With RPBE, we obtain for ZnMgSeTe [P3m1] a formation enthalpy of -0.7 eV atom⁻¹. Calculations on D019 Ti3Sn with optB88-vdW yield a formation enthalpy of -0.3 eV atom⁻¹. With PBE+D3, we obtain for cubic CsPbF3 [Pm-3m] (-1.5% biaxial strain in the (001) plane) a strain-induced change in total energy of 3.343 meV/atom and an avg. in-plane stress (+ = tension) of -1.591 GPa. Calculations on monoclinic ZrTaNbN3 [C2/m] with PET-MAD-S 1.6 (machine-learned potential) yield an atomic volume of 11 Å³ per atom. Measurements on BaO (phase not stated) find an electron mass of 0.86 m_e (500 to 700 K, polaron, Hall mobility). With r²SCAN+D4, we obtain for NiAs-type barium oxide a me* of 0.54 m₀. Calculations on hexagonal ordered MoSe0.5Te1.5 [P-6m2] with GLLB-SC yield a calculated energy gap of 0.6 eV. Calculations on hexagonal NiAu [P-6m2] with DFT-PBE yield a formation enthalpy of 0.2 eV atom⁻¹. Calculations on a freestanding sheet of SnPtSe4 (+2% biaxial strain in its plane) with DFT (LDA) yield an ionization potential (IP) of 5.8 eV. Calculations on rhombohedral ordered CdS0.4Se0.4Te0.2 [R3m] with DFT-PBE yield a ρ_calc of 5.121 g/cm^3, an average distance from each atom to its closest neighbor of 2.636 angstrom, a unit-cell edge length a of 4.367 angstrom, a c-axis lattice parameter of 53.69 angstrom and an average nearest-neighbor distance at the 4-coordinate Cd site of 2.681 angstrom. With DFT-PBE, we obtain for monoclinic MoVAs3 [C2/m] a formation enthalpy of -0.3 eV atom⁻¹. In the lab, unstrained LiCl (rock salt, Fm-3m) shows a band gap of 9.4 eV (mostly low-temperature values). With HSE06@PBE, we obtain for rock-salt LiCl [Fm-3m] (+1.6% uniaxial strain along [001], other dimensions held) a calculated energy gap of 7.7 eV. With PET-OMat-S (machine-learned potential), we obtain for orthorhombic FeCoB [Fmmm] (+1.5% shear strain between [010] and [100]) a strain-induced change in total energy of 0.780 meV/atom and a shear stress component of 1.867 GPa. Calculations on monoclinic Ba4MnFeO6 [Cc] with DFT (r2SCAN) yield a largest on-site spin moment of 4.260 μ_B. With SevenNet-l3i5 (machine-learned potential), we obtain for fluorite-type nickel disilicide (+1.5% shear strain between [001] and [110]) a lowest Γ-point phonon frequency excluding acoustic modes (imaginary reported as negative) of 261.9 1/cm. Calculations on monoclinic Al2PCl2Br [P2/m] (+3% shear strain between [001] and [010]) with PBE+D3(BJ) (remark: doubtful: the cell may not be fully relaxed) yield a static dielectric constant of 6. Experiment gives CoSi2 (Fm-3m) a Debye temperature of 510 K. Calculations on fluorite-type CoSi2 [Fm-3m] with PET-MAD-S 1.6 (machine-learned potential) yield a vL (polycrystal) of 6.965 km/s, a shear sound speed (polycrystalline) of 3.489 km/s and a Debye temperature derived from elastic moduli of 502.4 K. With vdW-DF, we obtain for HfZrTi2Si4 [Pm] a formation enthalpy of -0.7 eV atom⁻¹. With DFT (r2SCAN), we obtain for orthorhombic TiWVN3 [Imm2] a DOS within ~0.2 eV of EF of 0.579 states/eV per atom. Experiment gives TiO2 (rutile, P42/mnm) a highest zone-centre phonon of 826 cm⁻¹ (single crystal, B2g mode). With DFT (LDA), we obtain for TiO2 [P3121] (remark: without LO-TO splitting) a top zone-centre optical mode of 998 1/cm. With DFT (r2SCAN), we obtain for rhombohedral ordered ZnSe0.5Te0.5 [R3m] a lowest Γ-point phonon frequency excluding acoustic modes (imaginary reported as negative) of 48.70 1/cm. With DFT-PBEsol, we obtain for rhombohedral Li2AuAgCd4 [R3m] a calculated energy gap of 0.0 eV. Calculations on rhombohedral ordered Zr1.5Hf1.5N4 [R-3m] with DFT-PBEsol yield a harmonic average of the effective mass of holes over crystal directions of 0.603 m₀. With HSE06@PBE, we obtain for triclinic ordered Sn0.25Ge0.25Si0.5O2 [P1] (-0.75% uniaxial strain along [001]) a calculated lowest direct bandgap of 5.378 eV. With PBE0@PBE, we obtain for a freestanding sheet of ordered Sn0.5Ge0.5HfO3 (+0.5% biaxial strain in its plane) (remark: doubtful) an ionization potential (IP) of 7.0 eV. Calculations on tetragonal sodium bismuth sulfide (NaBiS2) [I4_1/amd] (+2% biaxial strain in the (001) plane) with DFT (r2SCAN) yield a me* of 0.16 m₀. With DFT (LDA), we obtain for trigonal Sn3SSe5 [P3m1] (remark: doubtful: it includes the strain energy of another functional's geometry) a formation enthalpy of -0.4 eV atom⁻¹. With DFT (LDA), we obtain for trigonal CdZn2Se3 [P3m1] a c33 of 118.9 GPa and a c44 of 20.63 GPa. With DFT-PBE, we obtain for orthorhombic Fe2CoNi [Pmm2] a total magnetic moment per atom of 1.7 μB per atom. Calculations on monoclinic Ti3GeO8 [Cm] (-1.5% biaxial strain in the (100) plane) with DFT-PBEsol yield a maximum first-shell Ti–neighbour separation r_max of 2.047 angstrom and a strain perpendicular to the (100) plane of 2.079 %. Calculations on In2SbAs [P-4m2] with PBE+D3(BJ) yield a formation enthalpy of -0.1 eV atom⁻¹. Calculations on cubic Ag6NBr3 [Fm-3m] with PET-OMat-S (machine-learned potential) yield a lowest Γ-point phonon frequency excluding acoustic modes (imaginary reported as negative) of -37.33 1/cm. With MACE-MPA-0 (machine-learned potential), we obtain for orthorhombic PdNiGe2 [Pmn2_1] (+0.5% uniaxial strain along [001]) an atomic volume of 15 Å³ per atom.